Formula & Functional & Remark & Work of separation into two free surfaces [J/m2] \\
\hline
symmetric [1-100] tilt GB on the (22-43) plane in hcp Hf & RPBE & not checked against measurements & 2.86 \\